Computed values

Calculations on the CH3CH* + O* → CH2CH* + OH* step on the (111) surface of Rh with harmonic transition-state theory on optB88-vdW//rev-vdW-DF2 (remark: the same calculation in rev-vdW-DF2 missed its lab check on barriers) yield a log10 of the forward rate constant in s⁻¹ at 200 °C, per site at unit coverages of -1.1, a log10 of the forward rate constant in s⁻¹ at 300 °C, per site at unit coverages of 1.3, a log10 of the forward rate constant in s⁻¹ at 400 °C, per site at unit coverages of 3.0 and a log10 kb (s⁻¹ per site, unit coverages) at 300 °C of 3.4.
Calculations on titanium interstitial migration in HfO2 (Pca2_1) (path: the lowest for long-range travel along one line, charge +2) with r²SCAN (remark: depends on the cell's size; a change of spin could lower the barrier; not checked against measurements) yield a barrier height for migration of 2.82 eV and an activation volume for migration (positive when the barrier increases with pressure) of -1.8 Å^3.
Calculations on an O atom (bonded to 3 In and 1 Ga; 3.96 Å from the defect) at interstitial H (charge +1; as a hydroxyl; nearest metals In at 2.6 Å, In at 2.8 Å, In at 2.9 Å, In at 3.0 Å and Ga at 3.1 Å) in amorphous multicomponent oxide with In, Ga and Zn cations in a mole ratio of 2:2:1 with r²SCAN (remark: such values missed their lab check; a learned potential made the glass) yield an electric quadrupole coupling constant C_Q of the O-17 nucleus of 3.22 MHz and an electric field gradient asymmetry parameter of 0.55.
Calculations on Ti on Si's site paired with interstitial Si in TiSi2 (Cmcm) (most stable of the geometries considered) with RPBE + dilute-defect thermodynamics (remark: not checked against measurements) yield an apparent activation energy of defect formation at 300 °C in the perfectly stoichiometric compound of 5.44 eV, an effective defect formation energy E_f,eff from the local Arrhenius slope of concentration at 300 °C, off-stoichiometric with 0.2 at.% excess Si of 6.25 eV and an effective defect formation energy E_f,eff from the local Arrhenius slope of concentration at 300 °C, off-stoichiometric with 0.2 at.% excess Ti of 3.92 eV.
With ωB97M-V/SMD//B3LYP-D4, we obtain for the second transition state in the aqueous cleavage of the Ge-Ge bond of GeH2(GeH3)-GeH3 (a cluster model of germanium) by OH⁻ with N(CH3)4⁺ (3 further explicit waters, etchant at 1 mol/L, its parts already together, direct path with no adduct; at this point: H transfer) an IAO charge on the central Ge atom of 0.67 e and an IAO charge q(Ge) of the leaving atom of -0.05 e.
Calculations on a boron dopant on an aluminum site (B_Al) in normal spinel MgAl2O4 with r²SCAN (remark: this charge state isn't settled) yield a distance between B and its nearest neighbor O in the +3 charge state of 1.47 angstrom, a B displacement from the ideal lattice site, charge state +3 of 0.65 angstrom, a distance between B and its nearest neighbor O in the +1 charge state of 1.40 angstrom, a B displacement from the ideal lattice site, charge state +1 of 0.92 angstrom, a distance between B and its nearest neighbor O in the 0 charge state of 1.39 angstrom and a B displacement from the ideal lattice site, charge state 0 of 0.86 angstrom.
Calculations on *CCCCC → *CCCC + *C on RhSi(011) (MnP type, Si-terminated, cell axes b < a < c) with r2SCAN+rVV10//rev-vdW-DF2 (remark: the same calculation in rev-vdW-DF2 missed its lab check) yield an activation barrier relative to the adsorbed reactant of 2.12 eV.
With transition-state theory on rev-vdW-DF2//r2SCAN+rVV10 (no better than guessing on published processes), we obtain for the initial uptake of MoCl5 after the inhibitor aniline (100 Pa; a layer with a one-molecule gap in each cell wherever it stays) on bare ruthenium(0001) versus amorphous SiO2, OH coverage 4.1 nm⁻² (10 Pa precursor partial pressure) (remark: this method missed its lab check on sticking probabilities; first steps on ideal surfaces, not a film's selectivity; one patch of a glass that a learned potential made; the slab has a lower form; this approach missed its lab check on selectivity; uptake on Ru(0001) may be too high; uptake on SiO2 may be too low) a log10 of the ratio of the uptake rate on Ru(0001) to that on SiO2 at 250 °C of 2.0, a log10 of the ratio of the uptake rate on Ru(0001) to that on SiO2 at 400 °C of 2.5 and a log10 of the ratio of the uptake rate on Ru(0001) to that on SiO2 at 550 °C of 2.8.